## amorphous HfO2 with an initial OH coverage of 6.7 nm⁻², after substitution of 3.3 OH/nm² by Br, 1.20 nm² cell
r2SCAN+rVV10 results
remark: a rebuilt layer, which a real surface needn't reach; one patch of a glass that a learned potential made
N_broken (back bonds, per cell): 1

## Si(110) with one H on every top Si atom after H→Cl exchange of 4.8 per nm², 1.25 nm² cell
r2SCAN+rVV10 results
N_broken (back bonds, per cell): 0.0

## TiO2(110) (rutile, initially clean) following 1:2 O-to-F exchange of 3.5 O/nm², 1.15 nm² cell
r2SCAN+rVV10 results
remark: sensitive to the slab's thickness
N_broken (back bonds, per cell): 0.0